Computed values

Mg2TeS in I-42d, (110) surface by r²SCAN+rVV10 => specific surface energy 0.59 J/m^2
NiCoSc2 in Fm-3m, (111) surface by r²SCAN+rVV10 => work function φ 3.42 eV